Simulation summary

Within MS2, neutral antisite zirconium on the hafnium sublattice in HfZrCr₄ (#216) (simulation box of 24 atoms) is found to have a density of states N(E) averaged over approximately E_F ± 0.4 eV of 0.824 states/eV per atom. NbCoAl (#107) was studied in DFT-r2SCAN, where its density of states N(E) averaged over approximately E_F ± 0.4 eV equals 0.638 states/eV per atom, its spin polarisation of the electronic states near the Fermi level equals -16.92 % and its largest local magnetic moment (spin contribution) equals 1.238 μB. A neutral missing nickel atom (site 1 of 2) in Ni₆InSb (#187) (simulation box of 24 atoms) was studied in DFT-r2SCAN, where its density of states N(E) averaged over approximately E_F ± 0.4 eV equals 0.881 states/eV per atom. Neutral antisite tellurium on the selenium sublattice (site 2 of 4) in HfZrSe₂Te₂ (#156) (simulation box of 48 atoms) was studied in rVV10, where its density of states N(E) averaged over approximately E_F ± 0.4 eV equals 0.257 states/eV per atom. NiCuS₄ (#15) was studied in HISS, where its density of states N(E) averaged over approximately E_F ± 0.4 eV equals 0.320 states/eV per atom. Within r2SCAN+SOC, VPt₂Pd₆ (#69) is found to have a density of states N(E) averaged over approximately E_F ± 0.4 eV of 1.001 states/eV per atom. Within DFT (LDA), molybdenum substituting for tantalum in TaZnAl₂ (#123) (1 out of 8) is found to have a density of states N(E) averaged over approximately E_F ± 0.4 eV of 0.477 states/eV per atom. AlB2-type NbB₂ (#191) was studied in DFT-HSE06, where its density of states N(E) averaged over approximately E_F ± 0.4 eV equals 0.285 states/eV per atom. Nb substituting for Pd in TiPdGe (P-62m) (16.7% Nb) was studied in r2SCAN+SOC, where its density of states N(E) averaged over approximately E_F ± 0.4 eV equals 0.578 states/eV per atom. Within DFT-HSE06, a neutral missing silver atom in Sc₃AgIn₂ (#123) (simulation box of 24 atoms) is found to have a density of states N(E) averaged over approximately E_F ± 0.4 eV of 0.535 states/eV per atom. Cu₂MoO₅ (#12) was studied in DFT-PBEsol, where its density of states N(E) averaged over approximately E_F ± 0.4 eV equals 0.335 states/eV per atom, its spin polarisation of the electronic states near the Fermi level equals -18.76 % and its largest local magnetic moment (spin contribution) equals 0.401 μB. Within OFR2, iron substituting for manganese in MnNi₃ (#194) (1 out of 6) is found to have a density of states N(E) averaged over approximately E_F ± 0.4 eV of 0.950 states/eV per atom, a spin polarisation of the electronic states near the Fermi level of -19.33 %, a total magnetic moment per cell of 30.9 μB and a largest local magnetic moment (spin contribution) of 3.411 μB. Hf substituting for Zr (6-fold site) in ZrWC2 (P3) (1 in 9) was studied in TM, where its density of states N(E) averaged over approximately E_F ± 0.4 eV equals 0.423 states/eV per atom. Within DFT-r2SCAN, Pd₇Cu₄In (#2) is found to have a density of states N(E) averaged over approximately E_F ± 0.4 eV of 0.523 states/eV per atom. Neutral antisite gallium on the gold sublattice in ZrAuGaSn (#47) (simulation box of 32 atoms) was studied in DFT-PBEsol, where its density of states N(E) averaged over approximately E_F ± 0.4 eV equals 0.422 states/eV per atom. A neutral missing zirconium atom (site 3 of 4) in Zr₈Ga₄CN₃ (#164) (simulation box of 48 atoms) was studied in DFT-r2SCAN, where its density of states N(E) averaged over approximately E_F ± 0.4 eV equals 0.350 states/eV per atom.